Simulation summary

HSE06 (partly with r2SCAN force constants) + T-matrix and Boltzmann transport gives C$_\text{i}$ in wurtzite ZnO (P6$_{3}$mc) (q = +1, S = 1/2, n$_{def}$ = 1 × 10²⁰ cm⁻³, no scattering by free electrons or holes) (remark: the same calculation in r2SCAN missed its lab check on dopants that give free carriers; the defect's scattering is probably a little low; leaves out scattering by the defect's spin or reorientation; from a small supercell, whose images affect the defect strongly; the longest shear waves are probably too slow; rough, as an atom is too loosely held to be harmonic) a mode-averaged phonon-defect scattering rate at ν = 0.5 THz of 0.071 ns⁻¹ and a mode-averaged phonon-defect scattering rate at ν = 1 THz of 0.80 ns⁻¹. LAK on r2SCAN geometries gives an H atom (of a hydroxyl; nearest O at 0.973 and 2.24 Å; its O has Ga at 1.90 Å (which has 4 O), In at 2.27 Å (6 O), In at 2.60 Å (6 O)) at interstitial H (charge -1; as a hydroxyl; nearest metals Ga at 2.5 Å, In at 2.7 Å, In at 3.0 Å, Ga at 3.1 Å and Zn at 3.1 Å) in amorphous In-Ga-Zn oxide (In:Ga:Zn = 1:2:1) (remark: such values missed their lab check, which had only other elements; a learned potential made the glass; it may ionize in a larger cell; metals trap two of the electrons, and in HSE06 such forms are almost never as stable as charge +1) a ²H quadrupolar coupling constant (C_Q) of 0.274 MHz and an asymmetry parameter η of the electric field gradient tensor of 0.06. r2SCAN predicts that an O atom (bonded to 1 In, 2 Ga and 1 Zn; 2.65 Å from the defect) at interstitial H (charge -1; as a hydroxyl; nearest metals Ga at 2.5 Å, In at 2.7 Å, In at 2.8 Å, In at 3.2 Å and Ga at 3.2 Å) in amorphous In-Ga-Zn-O (In:Ga:Zn = 1:4:1) (remark: not checked against measurements; a learned potential made the glass; metals trap two of the electrons, and in HSE06 such forms are almost never as stable as charge +1; without the cell's charged background, about 0.2 eV higher per unit of positive charge; with the core hole its sign may differ) has an initial-state contribution to the O 1s binding energy shift from the average over O atoms in the defect-free film of 0.38 eV and an O 1s binding energy shift without final-state effects, relative to the same atom in the absence of the defect of -0.19 eV. HSE06 gives an N atom (bonded to 2 Si at 1.61 Å with an angle of 157°; 3.7 Å from the defect's centre; 1.7 Å into the amorphous Si4O5N2 from the interface) at an N vacancy (charge -1; 1.6 Å into the amorphous Si4O5N2 from the interface) in a stack of Si$_{4}$O$_{5}$N$_{2}$/Si(001) stack (remark: one small model of the interface) a ground-state intrinsic atomic orbital (IAO) charge on the nitrogen atom of -1.25 e. ωB97M-V//ωB97X-D3(BJ) predicts that an intermediate of the gas-phase ligand exchange Ni(acac)2 + Al(CH3)3 → Ni(acac)(CH3) + Al(acac)(CH3)2 (triplet, with both the old and the new bonds; acac: acetylacetonate) (remark: not checked against measurements; a ground state's spin is unsure) has a H − H(separated reactants) at 298 K of -119.5 kJ/mol. r2SCAN on r2SCAN+rVV10 geometries predicts that a vacuum-separated HfO$_{2}$ (001) slab containing 6 cation planes and constructed from the antipolar orthorhombic structure (space group Pbca) (indexed in a 10.0 × 5.2 × 5.0 Å basis, double-sided replacement of oxygen with NH, 2 per side per 52 Å² cell) (remark: not checked against measurements; the bare film is only metastable) has a reaction energy ΔE per replacement of O with NH on the pristine film, consuming NH$_{3}$ and releasing H$_{2}$O (negative if favourable) of 0.692 eV. HSE06 on r2SCAN geometries predicts that an O atom (bonded to 3 Ga; 3.57 Å from the defect) at an O vacancy (charge 0; the missing O was bonded to 1 Ga and 2 Zn; nearest metals Ga at 1.5 Å, Zn at 1.6 Å, Zn at 2.5 Å, Ga at 3.2 Å and Ga at 3.5 Å) in amorphous Ga-Zn oxide (Ga:Zn = 5:1) (remark: such values missed their lab check; a learned potential made the glass) has a ¹⁷O quadrupole coupling C_Q (eQV_zz/h) of 5.72 MHz. LAK on r2SCAN geometries gives an O atom (bonded to 1 In, 1 Ga and 1 Zn; 3.89 Å from the defect) at interstitial H (charge -1; as H on metal; nearest metals Ga at 1.8 Å, In at 1.9 Å, Zn at 3.0 Å, In at 3.4 Å and In at 3.4 Å) in amorphous In-Ga-Zn-O (In:Ga:Zn = 3:1:1) (remark: such values missed their lab check; a learned potential made the glass; usually not the lowest form at this charge) a ¹⁷O quadrupole coupling C_Q (eQV_zz/h) of 4.96 MHz.